formula  system  method  monoclinic angle [degrees]  volume per cation site [Å³]
Si/Sn co-substituted HfO$_2$ (monoclinic, P21/c) with cation fractions of 6.25% and 6.25%, respectively  zero external stress, random alloy modelled by one Hf$_{28}$Si$_2$Sn$_2$O$_{64}$ SQS  r2SCAN+rVV10  98.6  34.04
Ge/Ce co-substituted ZrO$_2$ (monoclinic, P21/c) with cation fractions of 3.12% and 3.12%, respectively  zero external stress, random alloy modelled by one Zr$_{30}$GeCeO$_{64}$ SQS  r2SCAN+rVV10  99.0  35.30
monoclinic (P21/c) Hf0.5Zr0.5O2 with Y on 12.5% of the cation sites and F on 6.25% of the anion sites  stress-free, one quasi-random Hf14Zr14Y4O60F4 cell  r2SCAN+rVV10  99.2  35.52
Ca/Ta co-substituted HfO$_2$ (monoclinic, P21/c) with cation fractions of 3.12% and 6.25%, respectively  zero external stress, random alloy modelled by one Hf$_{29}$Ta$_2$CaO$_{64}$ SQS  r2SCAN+rVV10  99.2  34.22